Computed values

Calculations on the Mg_Ti defect in anatase titanium dioxide [I4₁/amd, #141] (lowest-energy structure taken separately for each charge) with DD-r2SCAN (remark: not checked against measurements) yield a relaxation volume ΔV_rel of the -2 charge state, Fermi energy at the valence band edge of 3.0 Å³, a relaxation volume for q = -2, EF at the CBM of 3.5 Å³, a slope of defect formation energy vs. (001) biaxial tensile strain, charge state -2, Fermi level at VBM of -156 meV/% and a dE_f/dε (uniaxial stress ∥ [100], tensile ε > 0, q = -2, EF = E_VBM) of -63 meV/%.
Calculations on Sb on Zr's site in rock-salt ZrN [Fm-3m] with DFT-PBEsol (remark: not checked against measurements) yield a relaxation volume of 5.3 Å³, a slope of the defect formation energy versus biaxial strain in the (001) plane (tensile positive) of -144 meV/% and a slope of defect formation energy vs. axial tensile strain, uniaxial stress in the [100] direction of -60 meV/%.
Calculations on the Si_Ag defect in silver (Ag) [Fm3̄m, #225] with RPBE (remark: the same calculation in PBEsol missed its lab check) yield a relaxation volume of -4.5 Å³, a slope of the defect formation energy versus biaxial strain in the (111) plane (tensile positive) of 24 meV/% and a slope of defect formation energy vs. axial tensile strain, uniaxial stress in the [100] direction of 3 meV/%.
With HSEsol, we obtain for W_In–Vac_Zn in IGZO (InGaZnO₄) [P2/m, #10] (ordered-cation model, ground-state structure for each q) (remark: not checked against measurements) a relaxation volume in charge state 0 of -4.3 Å³.